Calculated properties

- reaction in water in which HF, acting with HCl, cleaves the Si–N bond of a Si(CH₃)(NH₂)₂-NHSiH₃ cluster used to model SiCN, explicit solvation by 3 extra waters, 1 molar etchant in preassociated form, associative channel: ωB97M-V/SMD//B3LYP-D4 (remark: this method missed its lab check; no saddle was found, so a constrained structure stands in for it) TS4 electronic energy relative to infinitely separated reactants (Si-N bond scission) -136.5 kJ mol⁻¹
- reaction Ir(cod)* + O* → Ir(cyclo[CCH₂CH₂CHCHCH₂CH₂CH])* + OH* on Ir(100), cod: 1,5-cyclooctadiene: rev-vdW-DF2 d_TS(C-H), breaking bond 1.33 Å, r(H···O) of the newly forming bond in the transition structure 1.38 Å, TS imaginary mode frequency with a frozen slab (absolute value) 1321 1/cm, net Bader charge on the adsorbate in the activated complex -0.42 e, change in forward activation energy on including zero-point energy -0.20 eV
- rutile SnO₂ in #136, (Nb_Sn–In_Sn) defect complex, charge +1, spin 1/2, about Cs symmetry, nucleus: Sn with 6 O at 2.05 to 2.11 Å, 4.9 Å from the atom with the most spin, mean of 2 alike: DFT-HSE06 local spin population from Voronoi analysis 0.000 electrons
- Si2CN4 in Aea2, La on Si's site: DFT-r2SCAN number of unpaired spins in charge state +3 0.0, number of unpaired spins in charge state 0 1, number of unpaired spins in charge state -1 0.0
- aqueous ZrF₃-OZr(OH)₃ + H₂O₂ reaction (Zr–O cleaved, etchant O–O bond preserved, ZrO₂ cluster model), 3 additional explicit water molecules, 1 M etchant, pathway in which the metal first binds the incoming group: LC-ωPBE-D3(BJ)/SMD//B3LYP-D4 (remark: this method missed its lab check; the metal has fewer neighbors than in many solids, so may react far more easily than its film; the metal may hold too few waters; ωB97M-V's barriers on metals are below measured ones; forms with a further bridge, which can be much lower, were left out) Gibbs energy of activation at 25 °C taken as the largest increase from the reactants or any preceding minimum 53.5 kJ mol⁻¹, base-10 logarithm of the per-bond Eyring rate in s⁻¹ at 25 °C and an etchant concentration of 1 mol L⁻¹ 3.4
- RuCl₂(CO)₂* → RuCl(CO)₂* + Cl* on Al/Ru-terminated RuAl(110): harmonic transition-state theory on RPBE//rev-vdW-DF2 log10 of the forward rate constant in s⁻¹ at 200 °C 11.1, log10 of the forward rate constant in s⁻¹ at 300 °C 11.4, log10 of the forward rate constant in s⁻¹ at 400 °C 11.6, log10(k_rev/s⁻¹) at 300 °C, per site at unit coverages 8.7
- Mo deposition on an Mo(111) substrate by thermal ALD with sequential exposures to MoF₆ and then H₂O, doses: 10 Pa for 2 s then 100 Pa for 10 s, with 5 s purges: a mean-field microkinetic model on r2SCAN+rVV10//rev-vdW-DF2 (worse than guessing on published processes) (remark: this model missed its lab check; saturation is unsure, as dense layers rebuild the surface; no growth of Mo, with solid MoF3 favoured; that may be false, as this functional puts deposition too far uphill) net Mo GPC at 100 °C 0.00 atoms/nm²
- near-interface V_S, amorphous HfO₂ on 1L WS₂, 1.5 Å into the monolayer WS2 from interface 2, total charge +1, reaction: H in the S vacancy → the vacancy + H on a nearby anion: r2SCAN+rVV10 + harmonic transition-state theory (remark: one path at one site in one model; only H's modes are counted; no tunnelling; not checked against measurements) KIE (k_H/k_D) of the forward reaction at 125 °C 1.0, KIE (k_H/k_D) of the forward reaction at 400 °C 1.2
- isolated Sn adatom at the A step of stepped Ni(111) (square microfacet): RPBE (remark: the same calculation in r2SCAN+rVV10 missed its lab check on barriers) E_d on the upper terrace (hop mechanism) 0.061 eV, barrier to adatom hopping along the ascending step edge, on the lower terrace side 0.237 eV, barrier for adatom descent by rolling over the step edge, from the upper-edge site 0.408 eV, Ehrlich–Schwöbel barrier via hopping (saddle-point energy at the step minus that on the terrace) 0.409 eV, step-down diffusion barrier via atomic exchange, relative to the upper-edge site 0.512 eV, E_ES (exchange), descent saddle relative to terrace saddle 0.514 eV
- diamond(100)-(2×1), with one H on each dimer atom, after replacing 4.0 H per nm² by F, removal of one surface atom as CF2(g), 1.01 nm² cell: RPBE//r2SCAN+rVV10 (remark: not checked against measurements; an upper bound) ΔE_rem (minimum over sites found, any ligands supplied by the surface) 7.63 eV
- α-cristobalite SiO₂(101) slab with single (Q3) silanols at a coverage of 4.9 nm⁻², surface O atom (bonded to Si, and to Sb of the adsorbate; 0.3 Å below the adsorbate-free surface's top heavy atom) beside the adsorbed product of the step O-Sb(NMe2)2* + H → O-Sb(NMe2)* + HNMe2 (earlier: Sb(NMe2)3 binds at O-H and loses NMe2 as HNMe2), areal coverage of 0.61 per square nanometer: r2SCAN on r2SCAN+rVV10 geometries (remark: the product may have lower forms) Bader effective charge of oxygen in the ground state -1.48 e
- solid phase of Dy(C₅H₅)₂Cl, chain structure, space group P212121, 4 formula units per primitive cell: r2SCAN+rVV10//rev-vdW-DF2 (remark: the same calculation in rev-vdW-DF2 missed its lab check on differences between like compounds; melting and decomposition are ignored; a very soft mode may overstate the entropy and pressure) log₁₀(P_sat/Pa) at 25 °C -8.6, log₁₀(P_sat/Pa) at 175 °C 0.1, log₁₀(P_sat/Pa) at 225 °C 1.8, log₁₀(P_sat/Pa) at 275 °C 3.2, sublimation temperature at 1 Torr vapor pressure 508 K
- gas-phase protolysis Ir(cod)Cp + HCl → Ir(cod)Cl + CpH, cod: 1,5-cyclooctadiene: ωB97X-D3(BJ) S(products) − S(reactants) at 298 K and 1 bar 45.4 J/(mol K), ΔZPE of reaction 7.1 kJ mol⁻¹
- Ca-doped tetragonal (P42/nmc) Hf₀.₂₅Zr₀.₇₅O₂ with Ca on 6.25% of cation sites and compensating vacancies on 3.12% of O sites, zero stress, one Zr₂₃Hf₇Ca₂O₆₂ special quasirandom structure (SQS): DFT-r2SCAN (remark: the same calculation in r2SCAN+rVV10 missed its lab check; the tetragonal cell is distorted, and is tetragonal only on average) mean static dielectric constant at fixed strain 34.0, lowest eigenvalue of the clamped static dielectric tensor 27.1, middle principal static relative permittivity at fixed strain 30.9, ε_max^S (static, largest principal value) 44.0
- reaction Sc(Me-amd)Cp2* → ScCp2* + Me-amd* on Al/Sc-terminated Al3Sc(111) precovered with 6.9 H per nm², 2.03 nm² cell, Me-amd: N,N'-dimethylacetamidinate: harmonic transition-state theory on rev-vdW-DF2 (remark: this method missed its lab check on clean surfaces' barriers; the search may have missed a lower arrangement of the layer; only an estimate, as no saddle converged; may be too fast, as any rise to the separated fragments isn't counted; further bonds break past the saddle) log10 of the forward rate constant in s⁻¹ at 200 °C -0.5, log10 of the forward rate constant in s⁻¹ at 300 °C 1.5, log10 of the forward rate constant in s⁻¹ at 400 °C 2.8
- reaction CO* → C* + O* on Al-terminated D023-ZrAl3(110): RPBE//rev-vdW-DF2 (remark: no saddle was found on the path) maximum energy along the proposed reaction path, relative to the adsorbed reactant 0.67 eV, highest energy on the proposed pathway, relative to the vapor-phase reactant 0.02 eV
- amorphous oxide with a metal composition of In:Ga:Zn = 2:3:1, O atom (of a hydroxyl; neighbours In at 2.19 Å (which has 6 O), In at 2.20 Å (6 O), In at 2.32 Å (5 O); H at 1.005 Å; 1.01 Å from the defect) at interstitial H (charge +1; as a hydroxyl; nearest metals Ga at 2.6 Å, Zn at 2.6 Å, In at 2.7 Å, In at 2.7 Å and In at 2.7 Å): HSE06 ΔSCF on r2SCAN geometries (remark: a learned potential made the glass; the structure isn't a minimum in HSE06; includes a lasting rearrangement of the glass; without the cell's charged background, about 0.2 eV higher per unit of positive charge) O 1s core-level binding energy shift relative to the O average in the defect-free film 0.90 eV
- a-Ta₂O₅ with 4.7 OH/nm², reaction O-AlMe(OiPr)* + H2O → O-Al(OH)(OiPr)* + CH4 (co-reactant's ligand exchange; following O-H* + AlMe2(OiPr) → O-AlMe(OiPr)* + CH4; the grafted Al is bonded to one O and one OH of the surface), A = 1.27 nm² per surface cell: transition-state theory on HSE06-D3(BJ)//r2SCAN+rVV10 (remark: r2SCAN+rVV10 missed its lab check on barriers; one patch of a glass that a learned potential made) log rate (base 10, s⁻¹ per free site) with the gas at 1 Torr as the initial state, at 100 °C -1.5, log rate (base 10, s⁻¹ per free site) with the gas at 1 Torr as the initial state, at 200 °C -0.8, log rate (base 10, s⁻¹ per free site) with the gas at 1 Torr as the initial state, at 300 °C -0.3, log rate (base 10, s⁻¹ per free site) with the gas at 1 Torr as the initial state, at 400 °C 0.1, log k (base 10, s⁻¹) referenced to the adsorbed state, T = 100 °C 0.1, log k (base 10, s⁻¹) referenced to the adsorbed state, T = 200 °C 2.7
- ordered Hf₀.₅Zr₀.₅O₂ in #7, point defect Cr_Hf, polar orthorhombic phase, Hf and Zr in alternate (001) planes, charge -2, spin 2, about C1 symmetry, nucleus: O with 1 Hf at 2.01 Å, 1 Cr at 2.09 Å and 1 Zr at 2.11 Å, 2.09 Å from the atom with the most spin: r2SCAN on HSE06 geometries (remark: in a test radical the isotropic part was over 25% off the all-electron value) ¹⁷O hyperfine coupling (A_xx + A_yy + A_zz)/3 0.68 MHz, anisotropic part b of the ¹⁷O hyperfine interaction (A∥ = a_iso + 2b) 0.52 MHz
- adsorbate-free ZrN(100), ordered monolayer of the amine C12H27N (R-NH2 → RNH2*, R = dodecyl), molecules packed at 4.77 per nm², 1 to a cell: rev-vdW-DF2 (remark: this kind of calculation missed its lab check; such changes were mostly too negative; its size may be too small, as electrons can leak through the layer) change in work function after coating (Δφ) -1.11 eV
- gas-phase dissociative ionization e⁻ + Pt(MeCp)Me2(NH2) → PtMe2(NH2)⁺ + MeCp + 2 e⁻: r2SCAN-D4//ωB97X-D3(BJ) (remark: not checked against measurements) thermochemical threshold at 0 K 9.58 eV
- pre-reactive complex in the gas-phase reaction of RuCl₄ with CH₃CH(CH₃)OH forming Ru(CH₃CH(CH₃)O)Cl₃ and HCl, total electron spin 0: PBE0-D3(BJ)//ωB97X-D3(BJ) (remark: not checked against measurements; a ground state's spin is unsure) 298 K enthalpy referenced to the isolated reactants -65.0 kJ mol⁻¹
- amorphous Si3N4 with 4.3 NH2 and 4.3 NH per nm², etch step (*N)3Si(OH) + H2O(g) + H2O(g) → (*N)2Si(OH)2 + *NH + H2O(g) (H2O breaking the Si-N back bond, with a second H2O as the proton's relay), at the Si that starts bonded to O at 1.65, N at 1.74, N at 1.75 and N at 1.77 Å, whose 1.75 Å bond breaks, 1.16 nm² cell: rev-vdW-DF2//r2SCAN+rVV10 (remark: not checked against measurements; one patch of a glass that a learned potential made; one site of one small amorphous model; the surface is metastable, as it has a lower form) ΔE_ads of the co-adsorbed reactant pair (negative if favorable) -1.18 eV, ΔE_r for the most favorable site identified (isolated reactants → isolated products) -0.64 eV
- (100)-oriented β-ZrF₄ surface, reaction Zr* + 4 F* + CH3COOH(g) → Zr vacancy + ZrF3(CH3COO)(g) + HF(g) at a top Zr atom (originally bonded to 6 F), surface area of 1.54 nm² per cell: ωB97M-V//r2SCAN+rVV10 (remark: r2SCAN+rVV10 missed its lab check on which materials etch) net reaction energy per atom removed 3.58 eV
- 4H-SiC in P63mc, Mg on Si's site next to vanadium (V, which isn't a vacancy) on Si's site, 4H polytype, charge 0, Cs symmetry, local vibrational mode: the highest of 3, mostly of atoms other than the defect's Mg, in a phonon gap: DFT-r2SCAN (remark: its lab check passed, but had no case like this; a nearby empty level may soften the modes too much) harmonic vibrational frequency 705 1/cm, harmonic vibrational frequency (96-site supercell, single k-point) 688 1/cm, harmonic wavenumber ν̃ of the ²⁶Mg-labelled defect (²⁶Mg replacing ²⁴Mg) 703 1/cm, harmonic frequency with ¹³C replacing one ¹²C atom 2.06 Å from the defect's Mg 691 1/cm
- sphalerite-type ZnS with Mg occupying 41.7% of the cation sublattice, zero stress, one Zn₂₈Mg₂₀S₄₈ special quasirandom structure (SQS): r2SCAN+rVV10 effective coordination number of zinc 4.0, mean bond length around Zn 2.339 Å, effective coordination number of magnesium 4.0, mean bond length around Mg 2.428 Å, effective coordination number of sulfur 4.0, mean bond length around S 2.372 Å
- hydroxylated β-Ga₂O₃(010) surface with 5.8 terminal and 5.8 bridging OH groups per nm², surface Ga atom (bonded to 5 O, and to F of the adsorbate; 1.9 Å below the adsorbate-free surface's top heavy atom; Ga-O 1.88 to 2.12 Å, Ga-adsorbate F 2.06 Å) beside intact adsorbed MoF6, areal coverage of 0.73 per square nanometer: PBEsol ΔSCF on r2SCAN+rVV10 geometries (remark: its lab check passed, but had no case like this; at best metastable, as a reacted form is lower; a bond of the surface opens) gallium 2p3/2 core-electron binding energy shift (ΔCEBE) from the same level in the substrate 0.54 eV
- BeO, layered hexagonal, buckling suppressed by constraint, Zn dopant on 4.17% of cation sites, zero stress, one Be₄₆Zn₂O₄₈ special quasirandom structure (SQS): r2SCAN+rVV10 (remark: not checked against measurements) unit-cell edge length a 2.711 Å, unit-cell edge c 5.161 Å
- Cu(dmap)2(ads) → Cu(CH₃N(CH₃)CH₂C(CH₃)O)(dmap)(ads) + H(ads) on θ-CuAl₂(001) with Al termination and 2.7 CH₃CH(CH₂)CH₃/nm² preadsorbed, 1.83 nm² cell, dmap: 1-dimethylamino-2-propoxide: harmonic transition-state theory on rev-vdW-DF2 (remark: this method missed its lab check on clean surfaces' barriers; the surface itself rearranges; the search may have missed a lower arrangement of the layer; any barrier to entering the layer is left out; may be too fast, as any rise to the separated fragments isn't counted) log10 of the reactive sticking coefficient at 300 °C, neglecting site blocking by the layer 0.0
- gas-phase reaction B(CH₃)₂(OCH₃) + CH₃OH → B(CH₃)(OCH₃)₂ + CH₄: CCSD(T)//ωB97X-D3(BJ) molar reaction enthalpy Δ_rH at T = 298 K -136.9 kJ mol⁻¹
- the reaction SiH2Cl2* → SiH2Cl* + Cl* on Si-terminated TaSi2(10-12) precovered with 11.8 Si per nm², 1.53 nm² cell: r2SCAN+rVV10//rev-vdW-DF2 (remark: the same calculation in rev-vdW-DF2 missed its lab check on clean surfaces' barriers; it binds differently on the clean surface) transition-state energy relative to that on the clean surface, both referenced to the gas phase 0.89 eV
- CuCl(110) surface, ligand transfer Cl* + HBr → Br* + HCl, which hands Br to a top Cu atom (originally bonded to 3 Cl), surface area of 1.60 nm² per cell: RPBE//r2SCAN+rVV10 (remark: r2SCAN+rVV10 missed its lab check on barriers; a lower path may exist; the whole slab distorted, so it may not be the real surface) intrinsic barrier from the adsorbed state 0.28 eV, E_TS − E_separated reactants 0.45 eV, E_a,rev (from the adsorbed products) 0.52 eV, highest overall barrier between any state and a later state, with the desorption step counted 0.45 eV